optB88-vdW//rev-vdW-DF2 predicts that chlorine loss from adsorbed CH3Cl (CH3Cl* → CH3* + Cl*) on the Mo/Si-terminated (110) slab of tetragonal MoSi2 (remark: the same calculation in rev-vdW-DF2 missed its lab check) has an activation barrier from the adsorbed reactant of 0.70 eV and an energy of the transition state relative to the gas-phase reactant of -0.06 eV.
r²SCAN ΔSCF on r²SCAN+rVV10 geometries gives a surface Au atom (bonded to 9 Au, and to Si of the adsorbate; 0.2 Å above the adsorbate-free surface's top heavy atom) beside the adsorbed product of the step SiMe3(NMe2) → SiMe3* + NMe2* on clean (111) surface of gold (coverage 0.86 per nm²) (remark: its lab check passed, but had no case like this; the real surface's full reconstruction is left out; the product may have lower forms) a core-level Au 4f7/2 binding energy (from the Fermi level, calibrated to one measured line) of 84.19 eV, a core-level Au 4f7/2 binding-energy shift (relative to the substrate's own line) of 0.25 eV, an initial-state part of the Au 4f7/2 shift (relative to the substrate's own line) of 0.42 eV and a final-state (screening) part of the Au 4f7/2 shift (relative to the substrate's own line) of -0.17 eV.
r²SCAN+rVV10 predicts that the band of the bend of SiH bonded to three Ir (the higher in wavenumber of 2 such; one mode per cell) at the reacting site after the step SiH3* → SiH2* + H* (earlier: SiH4 dissociates at its bond to H) on bare Ir(111) (1.0 nm² cell) (remark: not checked against measurements; one H had left the Si atom beforehand, which the equation doesn't show; the product may have lower forms) has an infrared intensity (per cell, field normal to the surface) of 3.2 km/mol.
HSE06 hybrid DFT gives N_O defect near the interface between amorphous HfO2 and the amorphous InGaZn4O7 beneath it (0.2 Å into the amorphous InGaZn4O7 from interface 2, at a site bonded to 2 Hf + 1 Zn) (remark: one site in one model; the glass itself may hold the carrier; includes a wider rearrangement of the stack; not converged with the cell's size; this method missed its lab check) a transition level above valence band of amorphous InGaZn4O7 (+4/+3) of 2.10 eV, a transition level below conduction band of amorphous InGaZn4O7 (+4/+3) of 0.37 eV, a transition level above valence band of amorphous HfO2 (+4/+3) of 2.12 eV, a transition level below conduction band of amorphous HfO2 (+4/+3) of 3.43 eV, a transition level above valence band of amorphous InGaZn4O7 (+3/+1) of 2.45 eV and a transition level below conduction band of amorphous InGaZn4O7 (+3/+1) of 0.03 eV.
G0W0@ωB97X-D3(BJ)//ωB97X-D3(BJ) predicts that gaseous Si(OH)2(OEt) (name: ethoxodihydroxosilicon) (remark: not checked against measurements) has a binding energy of occupied level 1 (counted from the highest, with levels of like energy grouped) of 8.2 eV, a binding energy of occupied level 2 (counted from the highest, with levels of like energy grouped) of 11.1 eV, a binding energy of occupied level 3 (counted from the highest, with levels of like energy grouped) of 11.3 eV, a binding energy of occupied level 4 (counted from the highest, with levels of like energy grouped) of 11.8 eV, a binding energy of occupied level 5 (counted from the highest, with levels of like energy grouped) of 12.6 eV and a binding energy of occupied level 6 (counted from the highest, with levels of like energy grouped) of 12.8 eV.
RPBE predicts that interfacial Hf in the Cu(111)/Ta-TaN(0001) coincidence interface (Ta-terminated TaN, WC structure type) (one solute atom per 0.66 nm², matched at 4:3 surface cells, rotated by 30°, TaN strained by -0.6% and -0.6%) (remark: the same calculation in r2SCAN missed its lab check; an idealized interface, with no sites tried inside the TaN; the conductor would break within itself first) has a Rice-Wang change in the work of separation per solute atom (negative if embrittling) (solute on the TaN fracture surface) of 0.48 eV.
r²SCAN on r²SCAN+rVV10 geometries predicts that a free-standing (112) film of 8 cation layers cut from tetragonal (P42/nmc) ZrO2 (indexed on a 3.6 × 3.6 × 5.2 Å cell, with 3 × (O replaced by 2 F) on each face per 37 Å² cell) (remark: not checked against measurements; the bare film is only metastable; it may have no barrier to the lower form; only metastable) has an energy change from the bare film (per O replaced by 2 F, taking up HF and giving off H2O, negative if favorable) of -2.262 eV.
PBEsol on HSE06 geometries predicts that the complex formed by Ca on the Al site and Zn on the Al site in AlN (charge +1, spin 3/2, about Cs symmetry, nucleus: Ca with 5 N at 2.19 to 2.74 Å, part of the defect, 2.22 Å from the atom with the most spin) (remark: a state with opposed spins is lower; the ground state is unsure) has a quadrupole coupling eQVzz/h of ⁴³Ca of 2.35 MHz and a net spin on the atom (in its Voronoi cell) of 0.100 electrons.
RPBE ΔSCF on r²SCAN+rVV10 geometries gives an S atom (bonded to H and C, and to Ta of the surface) of intact adsorbed MeSH on clean, distorted cubic TaN(100) surface (coverage 0.65 per nm²) (remark: its lab check passed, but had no case like this; the thin slab distorts; the surface is metastable, as it has a lower form; the slab is probably too thin, so it may be 0.4 eV off) a core-level S 2p3/2 binding energy (from the Fermi level, calibrated to one measured line) of 164.32 eV.
HSE06 on r²SCAN geometries predicts that the 4H polytype of SiC (P6₃mc) in which vanadium occupies 1.56% of the silicon sites (7.6×10²⁰ dopants per cm³) (periodic array of neutral dopants, site beside 4 C (quasi-cubic), at the undoped r2SCAN lattice, site symmetry m, no spin-orbit coupling) (remark: not checked against measurements; another form is close in energy, and other methods may prefer it) has a mean energy of the second-lowest majority-spin V d level in the conduction band (above the valence band edge) of 4.04 eV, a bottom of the second-lowest majority-spin V d level in the conduction band (above the valence band edge) of 3.97 eV, a top of the second-lowest majority-spin V d level in the conduction band (above the valence band edge) of 4.15 eV, a filling of the second-lowest majority-spin V d level in the conduction band of 0.0 % and a share on V of the second-lowest majority-spin V d level in the conduction band of 44 %.
HSE06 ΔSCF on r²SCAN+rVV10 geometries gives a Si atom (bonded to 2 F, and to O of the surface) of intact adsorbed SiF2 on silylated SiO2 (α-cristobalite, (101) face) with 2.4 –OSi(CH₃)₃ and 2.4 residual OH per nm² (coverage 0.61 per nm²) (remark: not checked against measurements; one of several forms of this termination; at best metastable, as a reacted form is lower) a core-level Si 2p3/2 binding-energy shift (relative to Si bonded to 2 F in gaseous SiF2) of -2.71 eV.
RPBE//rev-vdW-DF2 predicts that SiH4 adsorbed on Ni-terminated δ-Ni2Si(100) (axes b < a < c) precovered with 2.9 PF3 per nm² (1.05 nm² cell) (remark: the same calculation in rev-vdW-DF2 missed its lab check on clean surfaces) has an adsorption energy (negative if bound) of -0.87 eV and a change in adsorption energy from the clean surface (positive if weaker) of 0.23 eV.
PW6B95-D3(BJ)//ωB97X-D3(BJ) gives the gas-phase oxidative addition Rh(hfac)(CO) + N2H4 → Rh(hfac)(NH2)2(CO) (hfac: hexafluoroacetylacetonate) (remark: the same calculation in ωB97M-V missed its lab check on transition metals' reaction enthalpies) a reaction enthalpy at 298 K of -110.7 kJ/mol.
rev-vdW-DF2 gives SiClI adsorbed on Co/Si-terminated CoSi2(110) a shortest bond from adsorbate Si to surface Co of 2.19 Å, a shortest bond from adsorbate Si to surface Si of 2.41 Å, a shortest bond from adsorbate I to surface Co of 2.67 Å, a Cl-Si bond length within the adsorbate of 2.07 Å and a Si-I bond length within the adsorbate of 2.66 Å.
HSE06 hybrid DFT gives S on the O site in MgO (charge +1, spin 1/2, about D2h symmetry, nucleus: Mg with 6 O at 2.07 to 2.18 Å, 4.73 Å from the atom with the most spin, mean of 4 alike) (remark: the isotropic part lacks core polarization) an isotropic ²⁵Mg hyperfine coupling a of 0.72 MHz and an axial ²⁵Mg hyperfine coupling b (A∥ = a + 2b) of -0.14 MHz.
transition-state theory with Eckart tunneling on PW6B95-D3(BJ)//ωB97X-D3(BJ) gives the gas-phase abstraction Pt(MeCp)(CH3)3 + CF3 → Pt(cyclo[C(CH2)CHCHCHCH])(CH3)3 + CHF3 (remark: not checked against measurements) a log10 of the rate constant in cm³ molecule⁻¹ s⁻¹ (100 °C, high-pressure limit) of -16.9, a log10 of the rate constant in cm³ molecule⁻¹ s⁻¹ (200 °C, high-pressure limit) of -16.5, a log10 of the rate constant in cm³ molecule⁻¹ s⁻¹ (300 °C, high-pressure limit) of -16.1 and a log10 of the rate constant in cm³ molecule⁻¹ s⁻¹ (400 °C, high-pressure limit) of -15.8.
r2SCAN meta-GGA gives oxygen vacancy with 2 incorporated hydrogen atoms near the interface of amorphous HfO2 on amorphous InGa3Zn2O8 (1.4 Å into the amorphous InGa3Zn2O8 from interface 1) (remark: one site in one model; includes a wider rearrangement of the stack; a lower structure may be missing; the passivant doesn't stay bonded at the defect; not checked against measurements) a binding energy (positive if bound) relative to 2 free H atoms (charge +2 before and after) of 4.52 eV, a binding energy (positive if bound) relative to 2 free H atoms (Fermi level at the VBM of amorphous InGa3Zn2O8) of 9.30 eV, a binding energy (positive if bound) relative to 2 free H atoms (Fermi level at mid-gap of amorphous InGa3Zn2O8) of 7.59 eV and a binding energy (positive if bound) relative to 2 free H atoms (Fermi level at the CBM of amorphous InGa3Zn2O8) of 5.88 eV.
RPBE at r²SCAN's lattice gives the complex formed by N on the C site and O on the C site in 4H-SiC (4H polytype, charge -1, C1 symmetry, local vibrational mode: the highest of 2, an asymmetric Si-O-Si stretch) a harmonic wavenumber of 991 cm-1.
optB88-vdW//rev-vdW-DF2 predicts that the elementary step (CH3)2NNH2* → N(CH3)2* + NH2* on Mo(110) at an Br precoverage of 5.3 nm⁻² (1.12 nm² cell) (remark: the same calculation in rev-vdW-DF2 missed its lab check on clean surfaces' barriers; the layer rearranges into a higher form than its reference, and a lower one may exist) has an activation barrier from the adsorbed reactant of 0.44 eV and an energy of the transition state less that on the clean surface, both relative to the gas of 0.74 eV.
RPBE on rescaled rev-vdW-DF2 geometries predicts that inward diffusion of B at the Al/Ru-terminated RuAl(110) surface (1.3 B atoms/nm², from its most stable site on the surface to that up to 2.15 Å deep) (remark: not checked against measurements) has an overall barrier (without zero-point energy) of 0.84 eV.
HSE06 hybrid DFT gives a C atom (bonded to 4 Si at 1.85 to 1.94 Å; 3.1 Å from the defect's centre; 3.8 Å into the 4H-SiC from the interface) at a C vacancy (charge +2; 6.9 Å into the 4H-SiC from the interface) in a stack of SiO2 on 4H-SiC(11-20) (remark: one small model of the interface) an intrinsic-atomic-orbital (IAO) charge of C (ground state) of -1.03 e.
PBEsol on HSE06 geometries predicts that Mn on the Ti site in rutile TiO2 (charge +1, spin 2, about C1 symmetry, nucleus: Ti with 6 O at 1.81 to 2.19 Å, 3.82 Å from the atom with the most spin, mean of 2 alike) (remark: hardly checked against measurements for such a metal; a lower, rearranged state exists) has an isotropic ⁴⁷Ti hyperfine coupling a of 0.37 MHz and an axial ⁴⁷Ti hyperfine coupling b (A∥ = a + 2b) of 0.03 MHz.
transition-state theory on rev-vdW-DF2//r²SCAN+rVV10 predicts that the etch step CF4(g) → CF3 (on 1 Pt) + F (on 1 Pt) (CF4 breaking its C-F bond) on adsorbate-free Pt(111) (1.07 nm² cell) (remark: not checked against measurements; its electronic state is in doubt) has a log10 of the rate of crossing the barrier in s⁻¹ (from the gas at 1 Torr, per free site, 25 °C) of -36.1, a log10 of the rate of crossing the barrier in s⁻¹ (from the gas at 1 Torr, per free site, 250 °C) of -18.7, a log10 of the rate of crossing the barrier in s⁻¹ (from the gas at 1 Torr, per free site, 600 °C) of -9.3, a log10 of the rate constant of crossing the barrier in s⁻¹ (from the adsorbed state, 25 °C) of -28.2 and a log10 of the rate constant of crossing the barrier in s⁻¹ (from the adsorbed state, 250 °C) of -10.3.
r2SCAN meta-GGA gives a Ga atom (bonded to 5 O; 3.61 Å from the defect) at an O vacancy with one H 3.0 Å away (charge -1; as H on metal; the missing O was bonded to 3 Ga; the metals nearest to the vacant site are Ga at 1.0 Å, Ga at 1.8 Å, Ga at 2.5 Å, Ga at 3.0 Å and Ga at 3.2 Å) in amorphous Ga2O3 (a-Ga2O3) (remark: such values missed their lab check; a learned potential made the glass; metals trap two of the electrons; includes a lasting rearrangement of the glass) a quadrupole coupling C_Q of ⁷¹Ga of -18.8 MHz and a field-gradient asymmetry η of 0.54.